FePZr [Pnma] by DFT-r2SCAN => current spin polarization P (maximized over direction) 5 %, maximum altermagnetic spin splitting 0.36 eV, avg. altermagnetic splitting ΔE_avg 0.076 eV, stabilization energy of the best altermagnetic state over the best non-altermagnetic state 73.3 meV per magnetic atom
Eu3I8Sn [Pm] by r²SCAN+rVV10 (remark: the magnetic order is undecided) => net magnetization 1.75 μB per atom
LaLu4N5 [R-3m] by DFT-r2SCAN => K0 170 GPa
Ag9Ga6Mg5 [I-4] by DFT-PBE => volume per atom 17.9 Å³ per atom